{"formula": "HfO₃TeZr", "case": "neutral missing zirconium atom in a sheet, periodic cell with 24 atoms", "xc": "WC", "remark": "doubtful", "work function Φ [eV]": 5.32}